Computed values

compound & symmetry & theory & remark & CdHgZn2Te4–CdHgZn2Se4 mixing energy (Pm endmembers as reference) [meV per atom] \\
\hline
CdHgZn2Te3Se & Pm, #6 & PBEsol+D3(BJ) & doubtful: it includes the strain energy of another functional's geometry & -3.479 \\